reaction Ru(PhEt)(chd)* → Ru(chd)* + PhEt* on Ru(0001) precovered with 5.0 H per nm², 1.59 nm² cell, PhEt: ethylbenzene, chd: 1,3-cyclohexadiene by rev-vdW-DF2 (remark: this method missed its lab check on clean surfaces' barriers; the search may have missed a lower arrangement of the layer; the path may rise further; only an estimate, as no saddle converged) → forward activation barrier from the adsorbed reactant 0.98 eV
CHCHCCCHO(ads) → CCCHO(ads) + C2H2(ads) on Mo(321) by rev-vdW-DF2 (remark: this method missed its lab check) → forward activation barrier from the adsorbed reactant 0.59 eV
dissociation of adsorbed cyclo[CH2CH2CH2CH2CH2CH] into cyclo[CH2CH2CH2CH2CHCH]* and H* on Ir(111) by r²SCAN+rVV10//rev-vdW-DF2 (remark: the same calculation in rev-vdW-DF2 missed its lab check) → forward activation barrier from the adsorbed reactant 0.57 eV
CF3C(O)2CHC(CF3)O(ads) → CHC(CF3)O(ads) + CF3C(O)O(ads) on Rh(111) by RPBE//rev-vdW-DF2 → forward activation barrier from the adsorbed reactant 0.04 eV
the reaction SiCl2N(CH3)2* → SiClN(CH3)2* + Cl* on Si-terminated tetragonal MoSi2(112) by optB88-vdW//rev-vdW-DF2 (remark: the same calculation in rev-vdW-DF2 missed its lab check) → forward activation barrier from the adsorbed reactant 0.24 eV
the reaction Sc(CH3CH(CH2)CH3)Br2* → Sc(CH3C(CH2)CH3)Br2* + H* on Al/Sc-terminated Al3Sc(111) by rev-vdW-DF2 (remark: this method missed its lab check; the barrier may be too low, as DFT didn't follow the whole path) → forward activation barrier from the adsorbed reactant 0.56 eV
surface decomposition of SiHCl* to SiCl* + H* on the Si termination of NbSi2(10-12) by optB88-vdW//rev-vdW-DF2 (remark: the same calculation in rev-vdW-DF2 missed its lab check) → forward activation barrier from the adsorbed reactant 0.06 eV
Al(CH2CHCH2)Cl* → AlCl* + CH2CHCH2* on Al/Rh-terminated RhAl(110) by rev-vdW-DF2 (remark: this method missed its lab check) → forward activation barrier from the adsorbed reactant 0.22 eV
reaction HMe-amd* → Me-amd* + H* on Al-terminated RuAl(100), HMe-amd: N,N'-dimethylacetamidine, Me-amd: N,N'-dimethylacetamidinate by rev-vdW-DF2 (remark: this method missed its lab check) → forward activation barrier from the adsorbed reactant 0.89 eV, ETS relative to the gas-phase reactant -1.08 eV
the reaction SiCl2I2* → SiClI2* + Cl* on Si-terminated C49-TiSi2(021) (axes a < c < b) by rev-vdW-DF2 (remark: this method missed its lab check; a lower path, on which other bonds change too, may exist) → forward activation barrier from the adsorbed reactant 0.49 eV, ETS relative to the gas-phase reactant -0.13 eV
surface reaction SiH3OC(CH3)(CHC(CH3)(O))(ads) → acac(ads) + SiH3(ads) on NiSi2(111) with Si termination, acac: acetylacetonate by RPBE//rev-vdW-DF2 (remark: a lower, chelated state may have been missed) → forward activation barrier from the adsorbed reactant 0.74 eV